DFT results

Task: estimate the r2SCAN with semicore states result for an O atom (bonded to 3 In and 1 Zn at 1.96 to 2.23 Å) in amorphous InZnO_x (In/Zn = 1/1) (quenched sample no. 5, free of defects) (remark: such values missed their lab check; a learned potential made the glass).
Answer: ¹⁷O QCC (C_Q) -1.65 MHz